When FeSb2O6 [P42/mnm] is calculated with PBEsol, the resistivity at 300 K is 39 μΩ cm.

When Ni7Pt [Fm-3m] is calculated with PBEsol, the resistivity at 300 K is 3 μΩ cm.

We ran r2SCAN on ordered Mg0.5Cd0.5Ag [Fm-3m] and found that its resistivity at 300 K is 4 μΩ cm.

When Ag3SnTe4 [I-42m] is calculated with PBEsol+SOC, the resistivity at 300 K is 62 μΩ cm.

We ran r2SCAN on Sc5As4Se [Immm] and found that its resistivity at 300 K is 18 μΩ cm.

We ran r2SCAN on MgPdAu2 [P4/mmm] and found that its resistivity at 300 K is 5 μΩ cm.

When Pd7Se2 [P21/c] is calculated with PBEsol, the resistivity at 300 K is 84 μΩ cm.

We ran r2SCAN on Sc2HfAl9 [P4/mmm] and found that its resistivity at 300 K is 9 μΩ cm.

We ran PBEsol+SOC on PdPt2Sn4 [R-3m] and found that its resistivity at 300 K is 13 μΩ cm.

When MgMnPt6 [P4/mmm] is calculated with PBEsol, the resistivity at 300 K is 14 μΩ cm.

When LaRh3Si2 [Imma] is calculated with r2SCAN, the resistivity at 300 K is 19 μΩ cm.

When L12 Pt3Zn [Pm-3m] is calculated with r2SCAN, the resistivity at 300 K is 15 μΩ cm.

When Y4PSe2S [P2/m] is calculated with r2SCAN, the resistivity at 300 K is 28 μΩ cm.

When TaGe2 [P6222] is calculated with PBEsol+SOC, the resistivity at 300 K is 40 μΩ cm. Measurements on it find a resistivity of 35 μΩ cm (CrSi2 type, 298 K).

We ran PBEsol+SOC on CaLaPtZn [Amm2] and found that its resistivity at 300 K is 48 μΩ cm.

We ran PBEsol+SOC on fcc Ce and found that its resistivity at 300 K is 16 μΩ cm. Experiment gives Ce (γ, cubic) a resistivity of 74.4 μΩ cm (298 K).